Simulation summary

SiC2N4 (Pn-3m), at 2 GPa by r2SCAN+D4 => frequency of the lowest Γ-point optical mode (negative values denote imaginary frequencies) -130.6 cm-1, ⟨ε<sub>∞</sub>⟩ 2.480, direction-averaged n(0) 1.575, Δn (n<sub>e</sub> − n<sub>o</sub>) 0.000
YNi<sub>2</sub>Si<sub>2</sub> (I4/mmm) by r²SCAN => frequency of the lowest Γ-point optical mode (negative values denote imaginary frequencies) 142.9 cm-1
MgCd<sub>3</sub>S<sub>2</sub>Se<sub>2</sub> (R3m), under biaxial strain of +2% in the (0001) plane, other dimensions fixed by r²SCAN => frequency of the lowest Γ-point optical mode (negative values denote imaginary frequencies) 27.08 cm-1
AgBiOSe (P4/nmm), under biaxial strain of -1.5% in the (110) plane by PBEsol => frequency of the lowest Γ-point optical mode (negative values denote imaginary frequencies) 41.04 cm-1
magnesium oxide (MgO) (P3m1), in the ZnO lattice by SevenNet-0 (machine-learned potential) => frequency of the lowest Γ-point optical mode (negative values denote imaginary frequencies) 92.40 cm-1
HgCd<sub>2</sub>S<sub>2</sub>Se (I-4m2) by LDA => frequency of the lowest Γ-point optical mode (negative values denote imaginary frequencies) 32.55 cm-1
VRu (P4/mmm) by PET-OMat-S (machine-learned potential) => frequency of the lowest Γ-point optical mode (negative values denote imaginary frequencies) 92.57 cm-1
Sr2AgAuO4 (C2/m) by PBEsol => frequency of the lowest Γ-point optical mode (negative values denote imaginary frequencies) 58.52 cm-1
Ra<sub>2</sub>CdSeO<sub>6</sub> (Fm-3m), in the Ra<sub>2</sub>ZnSeO<sub>6</sub> lattice by PBEsol => frequency of the lowest Γ-point optical mode (negative values denote imaginary frequencies) 107.4 cm-1
Ca<sub>2</sub>BiCl (R-3m) by PET-MAD-S 1.6 (machine-learned potential) => frequency of the lowest Γ-point optical mode (negative values denote imaginary frequencies) 50.60 cm-1
CaNiSe<sub>2</sub> (Cmcm) by r²SCAN => frequency of the lowest Γ-point optical mode (negative values denote imaginary frequencies) -76.98 cm-1
Al<sub>3</sub>BP<sub>4</sub> (R3m) by PET-MAD-S 1.6 (machine-learned potential) => frequency of the lowest Γ-point optical mode (negative values denote imaginary frequencies) 92.21 cm-1
MgAcSiBr (R-3m) by HSE06+D3(BJ) => frequency of the lowest Γ-point optical mode (negative values denote imaginary frequencies) 39.24 cm-1
Ti<sub>4</sub>C<sub>2</sub>PS (P-6m2) by PBEsol => frequency of the lowest Γ-point optical mode (negative values denote imaginary frequencies) 159.8 cm-1, ρ<sub>ph</sub>(300 K) in the ab plane 22.01 μΩ-cm, phonon contribution to the c-axis resistivity at room temperature 29.99 μΩ-cm, λ<sub>ep</sub> 0.289, electron mean free path at room temperature 7.125 nm
WPt (P4/nmm) by HSEsol => frequency of the lowest Γ-point optical mode (negative values denote imaginary frequencies) 51.37 cm-1
Rb<sub>2</sub>HgGeSe<sub>4</sub> (I-42m), under biaxial strain of -0.5% in the (100) plane by r²SCAN => frequency of the lowest Γ-point optical mode (negative values denote imaginary frequencies) 33.84 cm-1, ⟨ε<sub>∞</sub>⟩ 5.277, direction-averaged n(0) 2.297
magnesium orthovanadate (Mg<sub>3</sub>V<sub>2</sub>O<sub>8</sub>) (Cmce), under biaxial strain of +1% in the (001) plane by PBEsol => frequency of the lowest Γ-point optical mode (negative values denote imaginary frequencies) 137.0 cm-1, ⟨ε<sub>∞</sub>⟩ 3.783, direction-averaged n(0) 1.945
monoclinic Br2Ca4PSb (P2/m) by r²SCAN => frequency of the lowest Γ-point optical mode (negative values denote imaginary frequencies) 33.73 cm-1
Heusler HfPd<sub>2</sub>Sn by r²SCAN => frequency of the lowest Γ-point optical mode (negative values denote imaginary frequencies) 89.37 cm-1
Cu3Au-type VPt<sub>3</sub>, +3% uniaxial strain parallel to [001] by r²SCAN => frequency of the lowest Γ-point optical mode (negative values denote imaginary frequencies) 98.87 cm-1
MgPtPdGa (Pmmm) by MACE-MPA-0 (machine-learned potential) => frequency of the lowest Γ-point optical mode (negative values denote imaginary frequencies) 85.04 cm-1
AgCu<sub>4</sub> (I4/m) by HSE06 => frequency of the lowest Γ-point optical mode (negative values denote imaginary frequencies) 118.4 cm-1
GeO2 (P21/c) by r²SCAN => frequency of the lowest Γ-point optical mode (negative values denote imaginary frequencies) 32.68 cm-1
HfZr2VN4 (P3m1) by PBEsol => frequency of the lowest Γ-point optical mode (negative values denote imaginary frequencies) 96.63 cm-1, ρ<sub>ph</sub>(300 K) in the ab plane 97.49 μΩ-cm, phonon contribution to the c-axis resistivity at room temperature 37.76 μΩ-cm, λ<sub>ep</sub> 0.837, electron mean free path at room temperature 2.368 nm
K<sub>2</sub>YBiS<sub>4</sub> (P2/m), +0.75% uniaxial strain parallel to [100] by PBEsol => frequency of the lowest Γ-point optical mode (negative values denote imaginary frequencies) 60.65 cm-1
SnPtSSe<sub>3</sub> (P3m1) by r2SCAN+D3(BJ) => frequency of the lowest Γ-point optical mode (negative values denote imaginary frequencies) 24.75 cm-1
Ga<sub>5</sub>P<sub>2</sub>As<sub>2</sub>Sb (I-4m2) by GFN1-xTB (tight binding) => frequency of the lowest Γ-point optical mode (negative values denote imaginary frequencies) 35.61 cm-1
Zr4AuInN2 (P-6m2) by MACE-MPA-0 (machine-learned potential) => frequency of the lowest Γ-point optical mode (negative values denote imaginary frequencies) 55.73 cm-1
Co<sub>3</sub>SiAl<sub>2</sub> (P4/mmm) by PET-OMat-S (machine-learned potential) => frequency of the lowest Γ-point optical mode (negative values denote imaginary frequencies) 139.8 cm-1
LaNiO<sub>2</sub> (P4/mmm), under biaxial strain of -1.6% in the (001) plane by r²SCAN (remark: doubtful) => frequency of the lowest Γ-point optical mode (negative values denote imaginary frequencies) 80.87 cm-1
Co2AlSi2 (P-3m1) by MACE-MPA-0 (machine-learned potential) => frequency of the lowest Γ-point optical mode (negative values denote imaginary frequencies) 172.8 cm-1
Pb<sub>3</sub>SnS<sub>4</sub> (Amm2), under biaxial strain of -0.8% in the (001) plane by r2SCAN+rVV10 => frequency of the lowest Γ-point optical mode (negative values denote imaginary frequencies) -31.39 cm-1